ordered Hf0.5Zr0.5O2 (space group No. 4), cobalt interstitial, ordered alloy | DD-RSH-CAM (remark: a lower state may be missing; this method missed its lab check on levels) | zero phonon line (hole capture at charge +1): 4.43 eV | relaxation energy (hole capture at charge +1): 1.13 eV | mean phonon energy (hole capture at charge +1): 64 meV | lower bound on the Huang Rhys factor (hole capture at charge +1): 17.5 | classical barrier to nonradiative capture (hole capture at charge +1): 2.42 eV | emission peak if radiative (hole capture at charge +1): 3.30 eV
Si2CN4 (space group Aea2), Bi on Si's site | DD-RSH-CAM (remark: this method missed its lab check on levels) | zero phonon line (electron capture at charge 0): 4.98 eV | relaxation energy (electron capture at charge 0): 0.75 eV | mean phonon energy (electron capture at charge 0): 104 meV | classical barrier to nonradiative capture (electron capture at charge 0): 5.96 eV | emission peak if radiative (electron capture at charge 0): 4.23 eV | emission width at 300 K (electron capture at charge 0): 0.67 eV
Mg3CdTe4 (space group P-43m), Sb on Mg's site, an ordered alloy | HSE | zero phonon line (hole capture at charge 0): 1.73 eV | relaxation energy (hole capture at charge 0): 0.82 eV | mean phonon energy (hole capture at charge 0): 12 meV | lower bound on the Huang Rhys factor (hole capture at charge 0): 67.7 | classical barrier to nonradiative capture (hole capture at charge 0): 0.26 eV | emission peak if radiative (hole capture at charge 0): 0.92 eV
ordered Mg0.5Zn0.5Se (space group No. 115), rhenium at the magnesium position, ordered alloy | HSE | zero phonon line (electron capture at charge +2): 2.07 eV | relaxation energy (electron capture at charge +2): 0.25 eV | mean phonon energy (electron capture at charge +2): 27 meV | lower bound on the Huang Rhys factor (electron capture at charge +2): 9.2 | classical barrier to nonradiative capture (electron capture at charge +2): 3.27 eV | emission peak if radiative (electron capture at charge +2): 1.82 eV
ordered Ga0.25Al0.75P (space group No. 215), vanadium at the gallium position, ordered alloy | HSE (remark: this method missed its lab check on levels) | zero phonon line (hole capture at charge -1): 1.88 eV | relaxation energy (hole capture at charge -1): 0.19 eV | mean phonon energy (hole capture at charge -1): 43 meV | lower bound on the Huang Rhys factor (hole capture at charge -1): 4.6 | classical barrier to nonradiative capture (hole capture at charge -1): 3.65 eV | emission peak if radiative (hole capture at charge -1): 1.68 eV